First-principles data

a (10-10)-oriented FeY6Sb2 surface in P-62m (Y termination above Sb and Y) was studied in r2SCAN+rVV10, where its surface energy equals 1.03 J/m2.

Within r2SCAN+rVV10, a (21-30)-oriented wurtzite MgSe surface (MgSe termination above MgSe) is found to have a surface energy of 0.61 J/m2.

Within r2SCAN+rVV10, a (001)-oriented anti-Ruddlesden-Popper Ba4Sb2O surface (Ba termination above Sb) is found to have a surface energy of 0.42 J/m2.

a (011)-oriented Pd3Na2O4 surface in Immm (a half layer of Pd termination above O) was studied in DFT (r2SCAN), where its surface energy equals 1.32 J/m2.

Within r2SCAN+rVV10, a (001)-oriented AgAs2F12 surface in P-1 (F termination above F and AsF) (remark: The electron affinity lies outside the usual range, so it may be wrong) is found to have a surface energy of 0.12 J/m2.

a (001)-oriented SbOF3 surface in P-1 (F termination above F and SbF) was studied in r2SCAN+rVV10, where its surface energy equals 0.28 J/m2.

Within DFT (r2SCAN), a (114)-oriented Pd7Fe surface in I4/mmm (Pd7Fe termination above Pd7Fe) is found to have a surface energy of 1.59 J/m2.

a (10-11)-oriented Au2Ba surface in P6/mmm (Au termination above Ba) was studied in DFT (r2SCAN), where its surface energy equals 0.52 J/m2.

Within r2SCAN+rVV10, a (40-1)-oriented SbTe2Se6 surface in C2/m (Se termination above Te, Se, Se and Sb) is found to have a surface energy of 0.42 J/m2.

The (10-12) surface of GdZnIn in P63/mmc (ending in ZnIn over 2 Gd) was studied in DFT (r2SCAN), where its surface energy equals 1.00 J/m2.

Within r2SCAN+U+rVV10, the (010) surface of Tl2MnF5·H2O in Cmcm (ending in O over 2 H, 2 F, 2 Tl and Mn2F6) is found to have a surface energy of 0.40 J/m2.

Within DFT (r2SCAN), a (10-10)-oriented Os2Er surface in P6_3/mmc (Er2Os termination above 2 Os) is found to have a surface energy of 2.39 J/m2.

Experiment gives Sn (I41/amd) a mean surface energy of 0.685 J/m² (solid-vapour, at the melting point). a (111)-oriented alpha-Sn surface (Sn termination above Sn) was studied in DFT (r2SCAN), where its surface energy equals 0.81 J/m2.

Within DFT (r2SCAN), a (010)-oriented V2B3 surface in Cmcm (V termination above B) is found to have a surface energy of 3.74 J/m2.

Within DFT (r2SCAN), the (001) surface of MgWO4 in P2/c (ending in O over O) is found to have a surface energy of 0.63 J/m2.

a (001)-oriented Nb3LiO8 surface in P2_1/c (O termination above O) was studied in DFT (r2SCAN), where its surface energy equals 0.74 J/m2.

Within DFT (r2SCAN), a (001)-oriented Y2Ba3O6 surface in I4/mmm (O termination above Ba) is found to have a surface energy of 0.73 J/m2.

Within DFT (r2SCAN), a (001)-oriented CuSrBaO3 surface in C2/m (Ba termination above O) (remark: The ionisation energy lies outside the usual range, so it may be wrong) is found to have a surface energy of 0.95 J/m2.

Within DFT (r2SCAN), a (110)-oriented ZnTi2B2 surface in Cmmm (a half layer of Zn termination above B) is found to have a surface energy of 3.09 J/m2.

a (100)-oriented C15 Ni2Zr surface (a half layer of Zr termination above 2 Ni) was studied in DFT (r2SCAN), where its surface energy equals 2.05 J/m2.

Within DFT (r2SCAN), the (001) surface of Rb3NaTiO4 in P21/c (ending in Rb over O, Rb and RbNa) is found to have a surface energy of 0.34 J/m2.

a (0001)-oriented Bi2NdLi3 surface in P-3m1 (a half layer of Li termination above Li and Bi) was studied in DFT (r2SCAN), where its surface energy equals 0.46 J/m2.

The (10-10) surface of 2H-CuAlO2 in P63/mmc (ending in CuO2 over 2 Al) was studied in DFT (r2SCAN), where its surface energy equals 1.15 J/m2.

a (001)-oriented Ti4O5 surface in I4/m (Ti4O5 termination above Ti4O5) was studied in DFT (r2SCAN), where its surface energy equals 1.10 J/m2.

a (010)-oriented Ni6Ba8N7 surface in C2/c (2 Ba termination above 2 N) was studied in DFT (r2SCAN), where its surface energy equals 0.74 J/m2.

Within r2SCAN+rVV10, a (100)-oriented ZnCaSrSbAs surface in Cmc2_1 (ZnCaSrSbAs termination above ZnCaSrSbAs) is found to have a surface energy of 0.93 J/m2.

a (110)-oriented CdSb2 surface in Pna2_1 (Cd termination above CdSb2) was studied in r2SCAN+rVV10, where its surface energy equals 0.43 J/m2.

Within DFT (r2SCAN), a (102)-oriented InCoSc2 surface in P4/mmm (Sc termination above CoIn) is found to have a surface energy of 1.37 J/m2.

Within r2SCAN+rVV10, a (110)-oriented CuN3 surface in I4_1/amd (N termination above CuN) is found to have a surface energy of 0.21 J/m2.

Within DFT (r2SCAN), a (001)-oriented PtSi surface in P4/nmm (Pt termination above Si) is found to have a surface energy of 0.92 J/m2.

Within DFT (r2SCAN), the (001) surface of Sr2SnO4 in Cmce (ending in half a plane of O over O) is found to have a surface energy of 1.08 J/m2.

Within DFT (r2SCAN), a (10-11)-oriented β-BiAgSe2 surface (a half layer of Ag termination above Se) is found to have a surface energy of 0.39 J/m2.